ωB97M-V/SMD//B3LYP-D4 with 12 explicit outer waters run on the aqueous equilibrium [La(C6H5O7)(H2O)6] ⇌ [La(C6H5O7)(OH)(H2O)5]⁻ + H⁺, ligand, in any protonation state: citrate (remark: this method missed its lab check; the method's mean absolute error on like measurements is 1.6 log units) finished: ionisation constant pKa at 25 °C = 12.3, ΔG°_rxn(25 °C) = 70.2 kJ/mol
HSE06 hybrid DFT run on monoclinic HfO2 (P21/c), F on O's site next to S on O's site, charge 0, spin 1/2, on the O site with 3 Hf at a mean 2.08 Å and the O site with 3 Hf at a mean 2.08 Å, about C1 symmetry, nucleus: Hf with 7 O at 2.05 to 2.26 Å, 3.17 Å from the atom with the most spin (remark: hardly checked against measurements for such a metal; this charge is never the stable one; the orbital term is left out, and may be large; the isotropic part lacks core polarization) finished: ¹⁷⁷Hf Fermi contact hyperfine interaction = -19.6 MHz, axial part (A∥ − A_iso)/2 of the ¹⁷⁷Hf hyperfine tensor = 4.73 MHz
r2SCAN+rVV10 run on amorphous Y2Si2O7, reaction Si-O + NH3 → Si-NH2 + H-O of one molecule with one Si-O bond, at one 1.65 Å bond picked for a low product, with the attacked Si bonded to 4 O, and the leaving O to 1 Si and 2 Y at angles of 92° and 122° to the bond, at the transition state (remark: a learned potential made the glass; other bonds change too) finished: atoms-in-molecules (AIM) charge on the Si undergoing attack = 3.19 e, leaving O Bader charge = -1.41 e, QTAIM charge of the molecule's N atom = -1.62 e, net Bader charge on the transferring H = 0.53 e
HISS run on interstitial Si near the interface of HfO2/SiO2 on Si(001), 2.6 Å into the amorphous SiO2 from interface 1, the upper (001) face of Si against SiO2, bonded to 2 O at charge +2, bonded to 1 O + 2 Si at charge -2 (remark: one site in one model; includes a wider rearrangement of the stack; the defect moves or rebonds away from this site; its depth differs with its charge; the same calculation in HSE06 missed its lab check) finished: U_eff (q = +1) = 0.33 eV
HSE06 (relaxed in HSE06) run on interstitial oxygen in amorphous indium zinc oxide (In:Zn = 5:1) (remark: a learned potential made the glass; not checked against measurements; it may sooner change its charge at most sites; a lower hop is often missed) finished: standard deviation over sites of the lowest single-hop barrier (charge -2, the spare oxide ion moves on) = 0.33 eV, standard deviation over sites of the lowest single-hop barrier (charge 0, the O-O bond passes to another pair of O) = 0.20 eV
HSE06 hybrid DFT run on cubic AlP, Bi_P defect (remark: spin-orbit coupling matters here, and is left out) finished: (+1/0) level relative to the valence band maximum = 0.22 eV, (+1/0) level's depth below the conduction band minimum = 2.06 eV
RPBE//rev-vdW-DF2 run on hydrogen loss from adsorbed cyclo[CCH₂CHCHCHCHCH₂CH] forming cyclo[CCCH₂CHCHCHCHCH₂]* and H* on Al/Cu-terminated θ-CuAl₂(101) (remark: the surface itself rearranges) finished: energy barrier for the surface reaction from the adsorbed initial state = 1.17 eV
r2SCAN+rVV10 run on amorphous SiO₂ with 4.1 OH/nm², band of the Si-O stretch of OH bonded to Hf and Si (one mode per cell) at the reacting site before the step O-H* + O-HfBr3* → (O)2HfBr2* + HBr (earlier: HfBr4 binds at O-H and loses Br as HBr), cell area 1.5 nm² (remark: not checked against measurements; one small patch, and a learned potential made the glass) finished: out-of-plane IR intensity per cell = 14 km/mol
binary-encounter-Bethe (BEB) theory on G0W0 levels//ωB97X-D3(BJ) run on gaseous TiOBr, name: bromooxotitanium (remark: not checked against measurements) finished: total electron ionization (EI) cross-section maximum = 10.0 Å², electron energy at the peak of the ionisation cross section = 71 eV
rev-vdW-DF2 run on pristine W(110) slab, band of the symmetric W-O stretch of O bonded to Mo and two W (mixed with the Mo-O stretch of O bonded to Mo and two W; one mode per cell) at the reacting site after the step MoO2Cl2 → MoO2Cl* + Cl*, cell area 1.1 nm² (remark: not checked against measurements; the product may have lower forms) finished: out-of-plane IR intensity per cell = 1.3 km/mol
r2SCAN+rVV10 run on a shorted capacitor of wurtzite Al0.86Sc0.14N (0001) between Ti(0001) electrodes, 8 cation planes thick, ordered alloy with zigzag chains of the rarer cation, hcp Ti strained to fit the film, single domain, planes counted from the interface that the polarization points away from (remark: not checked against measurements; an interface reacted) finished: out-of-plane polar cation–anion displacement in cation layer 1 = 1.45 Å, out-of-plane polar cation–anion displacement in cation layer 2 = 0.57 Å, out-of-plane polar cation–anion displacement in cation layer 3 = 0.57 Å, out-of-plane polar cation–anion displacement in cation layer 4 = 0.58 Å, out-of-plane polar cation–anion displacement in cation layer 5 = 0.58 Å, out-of-plane polar cation–anion displacement in cation layer 6 = 0.58 Å
r2SCAN on HSE06 geometries run on baddeleyite (ZrO₂), Ti_Zr-C_O complex, charge -1, spin 1/2, on the O site with 4 Zr at a mean 2.21 Å, about C1 symmetry, nucleus: Ti with 6 O at 1.91 to 2.42 Å and 1 C at 1.99 Å, part of the defect, 1.99 Å from the atom with the most spin (remark: transition-metal guests' couplings missed their lab check; this charge is never the stable one; much of the isotropic part may be the PAW potential's error; the orbital term is left out, and may be large; in a test radical the isotropic part was over 25% off the all-electron value) finished: isotropic HFCC of titanium-47 = 5.07 MHz
rev-vdW-DF2 run on reaction 3/2 [Al(N(CH3)2)3]2(g) + 2 Ni(CO)4(g) → Ni2Al3(s) + 9 CH3NCH2(g) + 8 CO(g) + 9/2 H2(g) (remark: this method missed its lab check, putting depositions too far uphill) finished: electronic energy change of the reaction, ΔE = 18.45 eV, reaction Gibbs energy at 200 °C with all gaseous species at partial pressures of 1 bar = 3.54 eV, reaction Gibbs energy at 300 °C with all gaseous species at partial pressures of 1 bar = 0.86 eV, reaction Gibbs energy at 400 °C with all gaseous species at partial pressures of 1 bar = -1.81 eV
r2SCAN meta-GGA run on diamond-cubic Ge (Fd-3m), Au on Ge's site, at the measured lattice, charge -1, atom: Ge with 3 Ge at 2.41 to 2.47 Å and 1 Au at 2.45 Å, 2.5 Å from the defect (remark: the ground state's spin is unsure) finished: ground-state partial charge on germanium from Bader analysis = 0.20 e, Δq_Bader(Ge) relative to the pristine bulk = 0.20 e
PBEsol (partly with r2SCAN force constants) + T-matrix and Boltzmann transport run on alpha-Al₂O₃ (No. 167), Cᵢ defect, charge state -2, free-carrier scattering neglected, defect concentration 1 × 10²⁰ cm⁻³ (remark: the same calculation in r2SCAN missed its lab check on dopants that give free carriers; the defect's scattering is probably a little low) finished: mean phonon-defect scattering rate τ⁻¹ at a frequency of 2 THz = 3.3 ns⁻¹, mean phonon-defect scattering rate τ⁻¹ at a frequency of 3 THz = 39 ns⁻¹, mean phonon-defect scattering rate τ⁻¹ at a frequency of 4 THz = 140 ns⁻¹, mean phonon-defect scattering rate τ⁻¹ at a frequency of 6 THz = 200 ns⁻¹, mean phonon-defect scattering rate τ⁻¹ at a frequency of 8 THz = 190 ns⁻¹, mean phonon-defect scattering rate τ⁻¹ at a frequency of 12 THz = 220 ns⁻¹
rev-vdW-DF2 run on amorphous InGaZnO₄ with 6.9 OH/nm², band of the Ga-O stretch of O bonded to Ga and Si (one mode per cell) at the reacting site before the step O-SiH2(NHtBu)* + H2O → O-SiH2(OH)* + tBuNH2 (earlier: SiH2(NHtBu)2 binds at O-H and loses NHtBu as tBuNH2), cell area 1.2 nm² (remark: such values missed their lab check in r2SCAN+rVV10; one small patch, and a learned potential made the glass) finished: harmonic frequency ω = 516 cm⁻¹